Simulation summary

Ga₄P₂AsSb (space group R3m) / r2SCAN0 / calculated lowest direct bandgap 1.011 eV
zincblende GeC (space group F4̄3m) / DFT (PBEsol) / calculated lowest direct bandgap 3.374 eV
PbSi2C3 (space group P63mc), -3% biaxial strain in the (11-20) plane / mBJ / calculated lowest direct bandgap 1.651 eV
AlN / DFT (PBE) / calculated lowest direct bandgap 4.181 eV; vs observed: band gap 6.28 eV (hexagonal, 0 K)
rutile TiO₂ (space group P4₂/mnm) / hybrid DFT (HSE06) / calculated lowest direct bandgap 3.391 eV; vs observed: smallest direct gap 3.2 eV (rutile)
HfPtS4 (space group P2/m), -2.4% biaxial strain in the (100) plane / hybrid DFT (HSE06) / calculated lowest direct bandgap 1.801 eV
Cd₅ZnSe₆ (space group R3) / HSE06@PBE / calculated lowest direct bandgap 1.528 eV
LaScTa₂O₈ (space group Cm), under uniaxial strain of +1.5% in the [001] direction, other dimensions fixed / DFT (PBEsol) / calculated lowest direct bandgap 3.691 eV
rhombohedral perovskite LaGaO₃, +0.75% (0001) biaxial strain / DFT (PBEsol) / calculated lowest direct bandgap 3.654 eV; vs observed: unstrained LaGaO3 (orthorhombic perovskite, Pnma): band gap 4.4 eV
In₂GaAlP₄ (space group Cm) / GW (G0W0 from PBEsol) / calculated lowest direct bandgap 1.934 eV
BaCdPF (space group P4/nmm) / HSE06@PBE / calculated lowest direct bandgap 1.868 eV
InAlO₃ (space group Cc), +3% axial strain in the [010] direction / PBE+D3 / calculated lowest direct bandgap 2.154 eV
cubic PbZrO₃ (space group Pm3̄m) / HSE06@PBE / calculated lowest direct bandgap 3.496 eV
ZnHgI₄ (space group P4̄m2) / HSE06@PBE / calculated lowest direct bandgap 2.482 eV
InAlAs₂ (space group Pmn2₁) / DFT (PBEsol) / calculated lowest direct bandgap 0.594 eV
RbMgF₃ (space group Pm3̄m), at the lattice parameters of CsMgF₃ / revPBE / calculated lowest direct bandgap 6.745 eV